Simulation summary

Compound	Space group	Case	Functional	Remark	Result
(110)-oriented orthorhombic Ni3SbSn2 surface	No. 63	5.9 Å thick film	HSEsol	-	density of states within about 0.2 eV of the Fermi level 0.393 states/eV per atom
tetragonal Ca2InPd	No. 123	Pb_In, 1/8 substitution	SevenNet-0 (machine-learned potential)	doubtful: it relaxed to a cell whose proportions differ from the given one's by over 8%	substitution energy 0.0 eV
tetragonal Cr4NiV5	No. 123	-	PET-OMat-S (machine-learned potential)	-	lowest optical phonon at the zone centre (negative if imaginary) 40.73 cm⁻¹
MgTi5N6	C2/m	(010) surface, 8.9 Å film	HSE12s	doubtful: it includes the strain energy of another functional's geometry	surface energy 3.5 J/m²